[r2SCAN] AuHf15NbO48Ti7 (No. 35): calculated band gap with spin-orbit coupling = 1.01 eV
[LAK] Ba24Ca24Mg23P46Si3 (No. 8): calculated band gap with spin-orbit coupling = 0.36 eV
[r2SCANh] CuIn15O40Si7W (No. 6): calculated band gap with spin-orbit coupling = 1.29 eV, density = 5.08 g/cm³, energy above competing phases = 97 meV/atom
[HSE06] BaBiK12S25Y13 (No. 1): calculated band gap with spin-orbit coupling = 1.44 eV
[HSE06] AgAlS6Te2Zn6 (No. 31): calculated band gap with spin-orbit coupling = 2.69 eV
[r2SCANh] Al12CdO24Sn5 (No. 6): calculated band gap with spin-orbit coupling = 3.56 eV, density = 4.04 g/cm³, energy above competing phases = 110 meV/atom
[r2SCANh] O36ReTa11Y4 (No. 1): calculated band gap with spin-orbit coupling = 1.50 eV, density = 8.08 g/cm³, energy above competing phases = 17 meV/atom
[HSE06] Li4Ho3ScTe8 (P3m1) (remark: 4f levels left out): calculated band gap with spin-orbit coupling = 1.48 eV
[HSE06] Ag3Cs6MnTa2Te12 (No. 70): calculated band gap with spin-orbit coupling = 0.47 eV
[HSE06] F48GeHfMg7Sn7 (No. 1): calculated band gap with spin-orbit coupling = 4.73 eV
[r2SCANh] Cu14Hg3Se24Si7 (No. 1): calculated band gap with spin-orbit coupling = 0.68 eV, density = 5.71 g/cm³, energy above competing phases = 49 meV/atom
[r2SCANh] Cd15Ge8P32Si8Sn (No. 81): calculated band gap with spin-orbit coupling = 0.51 eV, density = 4.27 g/cm³, energy above competing phases = 27 meV/atom